We ran vdW-DF-cx on a neutral W vacancy in TaWS4 [P-3m1] (supercell size: 36 atoms, reference: pure elements) (remark: doubtful: it includes the strain energy of another functional's geometry) and found that its formation energy is 5.82 eV.
We ran PET-MAD-S 1.6 (machine-learned potential) on a neutral Se vacancy (site 2 of 3) in TaMoSSe3 [P3m1] (supercell size: 24 atoms, reference: pure elements) (remark: doubtful: it includes the strain energy of another functional's geometry) and found that its formation energy is 2.80 eV.
We ran r²SCAN on WTiGe2 [Pmm2] and found that its density of states within about 0.4 eV of the Fermi level is 0.422 states/eV per atom.
We ran rVV10 on PbSnO2 [Pmm2] and found that its lattice constant a is 3.980 Å, its lattice constant b is 11.94 Å, its lattice constant c is 4.989 Å, its density is 7.519 g/cm³, its mean distance to the nearest neighbour is 2.271 Å and its mean spacing of the layers is 4.989 Å.
When a (110)-oriented IrCoNiCu surface [Pmm2] (6.4 Å slab) is calculated with PET-OMat-S (machine-learned potential), the surface energy is 1.92 J/m2.
When the (100) surface of Cu2Zn [C2/m] (15.7 Å film) is calculated with GGA-PBE, the mean distance to the nearest neighbour is 2.556 Å, the distance between the film's outermost nuclei is 14.31 Å and the shortest distance between two atoms is 2.486 Å.
We ran GGA-PBE on an atomically thin sheet of SbAs3N4 and found that its mean distance to the nearest neighbour is 1.929 Å, its height between the outermost atoms is 2.307 Å, its lattice constant a is 6.087 Å, its lattice constant b is 8.351 Å, its mean distance from As to its 3 nearest neighbours is 1.923 Å and its mean distance from Sb to its 3 nearest neighbours is 2.098 Å.
When Sb substituting for Si (next to 2 C) in Si4CGe3 [Amm2] (1 in 16) is calculated with GGA-PBE, the substitution energy is -0.38 eV.
We ran GGA-PBE on a (11-20)-oriented ordered Mg0.8Cd0.2S surface [R3m] (6.1 Å slab) and found that its mean distance to the nearest neighbour is 2.412 Å, its distance between the film's outermost nuclei is 4.510 Å and its shortest distance between two atoms is 2.371 Å.
When Mg2Cd4SSe5 [P3m1] is calculated with GGA-PBEsol, the hole mass (harmonic mean over directions) is 0.318 m_e.
We ran r²SCAN on Ge at the Si position (10-fold site) in RuPdSi4 [R-3m] (site fraction 1/16) (remark: doubtful: it includes the strain energy of another functional's geometry) and found that its substitution energy is 0.45 eV.
When Al substituting for Cu in Sn3CuO4 [P4mm] (1 in 4) is calculated with rVV10, the density of states within about 0.4 eV of the Fermi level is 0.150 states/eV per atom.
We ran r²SCAN on the (10-10) surface of Cd5MgS5Se [P31m] (6.2 Å film) and found that its computed band gap is 2.59 eV.
When a neutral S vacancy (next to 4 Cd) in Cd3Hg3S2Se4 [P3m1] (36-atom cell, from the pure elements) is calculated with r²SCAN, the formation energy is 3.04 eV.
When SnBiSbSe4 [R3m] is calculated with rev-vdW-DF2, the lattice constant a is 4.152 Å and the lattice constant c is 39.16 Å.
When a neutral Mo vacancy (next to 3 S and 3 Se) in ordered MoS0.5Se1.5 [P3m1] (24-site supercell) is calculated with r2SCAN+D3(BJ) (remark: doubtful), the net spin moment of the cell is 0.400 μB and the largest spin moment on one atom is 0.227 μB.